rhombohedral YCu3S3 (yttrium copper sulfide) (space group R-3, rhombohedral) by r2SCAN meta-GGA → modulus of rigidity (G) 38 GPa, Young's modulus E 100 GPa
cubic Y-Ru compound YRu2 (space group Fd-3m, cubic), treated as non-magnetic by r2SCAN meta-GGA → modulus of rigidity (G) 25 GPa, Young's modulus E 71 GPa
orthorhombic Y-Os-Ir compound YOsIr (space group Imma, orthorhombic) by r2SCAN meta-GGA → modulus of rigidity (G) 70 GPa, Young's modulus E 190 GPa
orthorhombic ReCoB (rhenium cobalt boride) (space group Pnma, orthorhombic) by r2SCAN meta-GGA → modulus of rigidity (G) 148 GPa, Young's modulus E 392 GPa